Calculated properties

Ni at the Σ13 (510)[001] STGB in fcc Cu, area per solute atom of 0.98 nm² by r2SCAN (remark: not checked against measurements) => free-surface segregation energy from a substitutional site in bulk Cu (negative if bound) (solute at its most stable site on either fracture surface) -0.01 eV